Simulation summary

We ran PET-OMat-S (machine-learned potential) on Ca1 F6 Mn1 in R-3m and found that its volume is 12.2 Å³/atom. When Ba2 Mg1 P2 in Cmc21 is calculated with DFT-PBEsol, the volume is 29.4 Å³/atom. We ran DFT-r2SCAN on Na3In3Se2S4 in C2/m and found that its volume is 22.2 Å³/atom. We ran DFT-PBEsol on Al7 Ba2 Mg1 in P-4m2 and found that its volume is 23.6 Å³/atom.